DFT results

formula	symmetry	theory	magnetization M [Bohr magnetons per atom]
Cl5CsHg2	P31m	r²SCAN+rVV10	0.00
CsCl-type CaPd	Pm-3m	PBE	0.00
ScNbN2	R3m	r2SCAN	0.00
Al2Te5	C2/m	optB86b-vdW	0.00